| Compound | Case | Method | Remark | log10 of the fractional coverage of physisorbed or chemisorbed intact molecules in equilibrium with the gas at 250 °C, not counting reactions |
|---|---|---|---|---|
| methylated amorphous SiO2 (a model of SiOCH), with 2.8 Si-CH3 and 1.4 OH per nm² | HfCl4 adsorbed on a full inhibitor layer of bis(dimethylamino)dimethylsilane (bound by SiMe2(NMe2)2 + H* → SiC4H12N* + C2H7N; 0.7 per nm²), 1.45 nm² cell, gas at 10 Pa | transition-state theory on optB88-vdW//r2SCAN+rVV10 | not checked against measurements; one patch of a glass that a learned potential made; the slab may have a lower form; with estimated vibrations | -7.2 |